Computed values

| compound | space group | case | functional | remark | result |
|---|---|---|---|---|---|
| rhombohedral Ta6 Zn7 | R$\bar{3}$m, no. 166 | r2SCAN-relaxed structure | r²SCAN + Boltzmann transport with a constant mean free path | this method missed its lab check | apparent carrier density from the size of the mean Hall coefficient at 295 K 0.622 ×10²² cm⁻³; Hall mobility at 295 K per nm of mean free path 3.33 cm²/(V s) |
| β-Si$_3$N$_4$(0001) (NH$_2$: 6.0 nm⁻², NH: 6.0 nm⁻²) | - | band of the scissor of NH2 bonded to Si (3 modes per cell) at the reacting site after the step N-H* + Hf(MeCp)2Me(OMe) → N-Hf(MeCp)2(OMe)* + CH4, simulation cell of 1.5 nm² | r²SCAN+rVV10 | such values missed their lab check in r2SCAN+rVV10; the product may have lower forms | harmonic wavenumber of the band's lowest mode 1520 cm-1; harmonic wavenumber of the band's highest mode 1528 cm-1 |
| Ge | Fd-3m | recoiling Ge atom, bonded to 4 Ge, 144-atom cell at 0 K, kicked along [-1 0.19 0], 47° from pointing at a bonded neighbour, on a line that passes 1.5 Å from the Ge atom 4.5 Å ahead, one trajectory after a recoil of 20.6 eV | r²SCAN molecular dynamics | - | potential energy over the perfect crystal's (at 5.9 fs) 1.05 eV; potential energy over the perfect crystal's (at 9.04 fs) 2.27 eV; potential energy over the perfect crystal's (at 12.3 fs) 3.65 eV; potential energy over the perfect crystal's (at 17.47 fs) 5.28 eV; potential energy over the perfect crystal's (at 26.73 fs) 5.75 eV; potential energy over the perfect crystal's (at 40.26 fs) 6.81 eV |
| clean NiAl(110) | - | surface Ni atom (bonded to 5 Al and 4 Ni, and to Cl of the adsorbate; 0.2 Å below the adsorbate-free surface's top heavy atom; one of 2 alike) beside reacted ClF3 (split into Cl (on Al and Ni) and 3 × F (on Al)), at a coverage of 1.08/nm² | r²SCAN ΔSCF on r²SCAN+rVV10 geometries | its lab check passed, but had no case like this; other products may be lower | core-level Ni 2p3/2 binding energy (from the Fermi level, calibrated to one measured line) 852.30 eV; core-level Ni 2p3/2 binding-energy shift (relative to the substrate's own line) -0.57 eV; initial-state part of the Ni 2p3/2 shift (relative to the substrate's own line) -0.52 eV; final-state (screening) part of the Ni 2p3/2 shift (relative to the substrate's own line) -0.05 eV |
| unsupported 12-cation-layer ZrO$_2$ ($\bar{1}$01) slab cleaved from the monoclinic P21/c phase | - | before adsorption | r²SCAN+rVV10 | not checked against measurements; the k-mesh can miss a band edge | ionisation energy (mean of both faces) 6.61 eV; electron affinity (mean of both faces) 2.38 eV; theoretical band gap (counting any surface states) 4.23 eV |
| amorphous InGaZnO$_4$ with a low mass density of 4.75 g cm⁻³ | - | O atom (bonded to 2 In, 1 Ga and 1 Zn; 3.41 Å from the defect) at an O vacancy holding one H (charge +1; as H on metal; the missing O was bonded to 1 In and 2 Ga; nearest metals In at 2.0 Å, Ga at 2.7 Å, Ga at 2.9 Å, Zn at 3.2 Å and Zn at 3.3 Å) | HSE06 on r²SCAN geometries | such values missed their lab check; a learned potential made the glass; includes a lasting rearrangement of the glass; the sign means little, as η is near 1 | quadrupole coupling C_Q of ¹⁷O 3.36 MHz |
| amorphous SiO$_2$ with 4.1 OH/nm² | - | reaction [C2H2N3]* + Ru(tmm)(CO)3 → [C2H2N3]Ru(tmm)(CO)2* + CO (Ru(tmm)(CO)3 = tricarbonyl(trimethylenemethane)ruthenium) at a full inhibitor layer of 1,2,4-triazole (bound by triazole + OH* → C2H2N3* + H2O; 3.4 per nm²), lateral cell area 1.45 nm², under 10 Pa of gas | transition-state theory on ωB97M-V//r²SCAN+rVV10 | not checked against measurements; an unconfirmed saddle; one patch of a glass that a learned potential made; the slab has a lower form; with estimated vibrations | Arrhenius activation energy of the reaction from the adsorbed state (250 °C) 1.75 eV; log10 of the rate constant of the reaction from the adsorbed state in s⁻¹ (250 °C) -5.0; log10 of the reverse rate constant in s⁻¹ (250 °C) 2.5; log10 of the reaction probability per collision (250 °C) -17.4 |
| an adlayer of N(CH3)2 on Hf/N-terminated HfN(100) | - | 1.03 nm² cell | rev-vdW-DF2 | the program warned about an electronic state | work function (3.9 per nm²) 3.11 eV; mean Bader charge per adsorbate (3.9 per nm²) -0.60 e; work function (4.9 per nm²) 3.08 eV; mean Bader charge per adsorbate (4.9 per nm²) -0.59 e; work function (5.8 per nm²) 3.10 eV; mean Bader charge per adsorbate (5.8 per nm²) -0.58 e |
| Ti 3-mer on clean Si(100) reconstructed p(2×2) with buckled dimers | - | unreacted on the surface | GGA-PBEsol | the same calculation in r2SCAN+rVV10 missed its lab check; may include a change of the surface itself; an atom lies within the surface; rests on an intact structure that is metastable against reacting with the surface; the flat form isn't level | energy of the heaped or upright form less the flat-lying form 1.56 eV |
| SO$_2$ on an amorphous HfO$_2$ film surface with [OH] = 6.7 nm⁻² | - | undissociated, 0.84 molecules/nm² | rev-vdW-DF2//r²SCAN+rVV10 | not checked against measurements; distant slab atoms move, so it may depend on the cell's size; one small patch, and a learned potential made the glass | adsorption energy (negative if bound) -0.87 eV |
| the reaction Ru(EtCp)(dmpd)* → Ru(dmpd)* + (EtCp)* on Ru(0001) precovered with 10.1 H per nm² | - | 1.59 nm² cell, dmpd: 2,4-dimethylpentadienyl | RPBE//rev-vdW-DF2 | the layer rearranges into a higher form than its reference, and a lower one may exist; the search may have missed a lower arrangement of the layer; any barrier to entering the layer is left out; DFT didn't follow the whole path; the saddle is mainly another motion than the bond's breaking | energy of the transition state relative to the gas-phase reactant 2.59 eV |
| Sn in place of one Al atom 2.2 Å below the Al/Rh-terminated RhAl(110) surface | - | - | rev-vdW-DF2 | - | height of Sn above the clean surface's top atoms -2.13 Å; displacement of Sn from the lattice site 0.05 Å; distance from Sn to the nearest Rh 2.57 Å; distance from Sn to the nearest Al 3.03 Å; Bader charge of Sn 0.72 e; largest displacement of a host atom 0.14 Å |
| cubic indium antimonide | F$\bar{4}$3m, no. 216 | ISF lying in the (111) plane, 3% out-of-plane compression, with work against the resulting constant stress counted in the energy, periodic array with 51 Å spacing | r²SCAN | not checked against measurements | theoretical band gap narrowing 0.034 eV; valence band edge relative to the perfect crystal's 0.031 eV; conduction band edge relative to the perfect crystal's -0.003 eV |
| wurtzite gallium nitride | - | interstitial titanium atom, most stable geometry for each charge state | DD-r²SCAN | not checked against measurements | relaxation volume (charge +2, Fermi level at the valence band top) 14.3 Å³; relaxation volume (charge +2, Fermi level at the conduction band bottom) 26.3 Å³; slope of the formation energy with tensile biaxial strain in the (001) plane (charge +2, Fermi level at the valence band top) -403 meV/%; slope of the formation energy with tensile strain under uniaxial stress along [100] (charge +2, Fermi level at the valence band top) -136 meV/% |
| surface reaction RuH(PF$_3$)$_2$_ads → RuH(PF$_3$)_ads + PF$_3$_ads on RuAl(100), Al termination | - | - | r²SCAN+rVV10//rev-vdW-DF2 | the same calculation in rev-vdW-DF2 missed its lab check; only an estimate, as no saddle converged | activation barrier from the adsorbed reactant 2.28 eV |
| electron-attachment-induced cleavage of vapor-phase NbCl$_5$(AsH$_3$) into neutral NbCl$_4$(AsH$_3$) and the atomic chlorine anion | - | - | ωB97M-V//ωB97X-D3(BJ) | not checked against measurements | thermochemical threshold energy at 0 K -0.83 eV |